First-principles data

PBEsol on HSE06 geometries gives Os_Ti in rutile (titanium dioxide) (charge +3, spin 1/2, about D2h symmetry) a net spin on all the O atoms of 0.33 electrons, a net spin on all the Os atoms of 0.58 electrons and a net spin on all the Ti atoms of 0.09 electrons. DD-PBE0 on HSE06 geometries gives Si_Zr–Y_Zr in monoclinic zirconia [No. 14] (charge 0, spin 1/2, about C1 symmetry) (remark: a lower, rearranged state exists) a net spin on all the O atoms of 1.03 electrons, a net spin on all the Si atoms of 0.00 electrons, a net spin on all the Y atoms of 0.00 electrons and a net spin on all the Zr atoms of -0.03 electrons.